Formula; Symmetry; Case; Theory; Remark; Isotropic ¹³⁹La hyperfine coupling a [MHz]; Axial ¹³⁹La hyperfine coupling b (A∥ = a + 2b) [MHz]
hexagonal La2O3; P-3m1; Cu on La's site, charge +1, spin 1/2, about C1 symmetry, nucleus: La with 7 O at 2.34 to 2.82 Å, 2.73 Å from the atom with the most spin; HSE06 hybrid DFT; "a lower, rearranged state exists; the isotropic part lacks core polarization"; -11.8; -1.23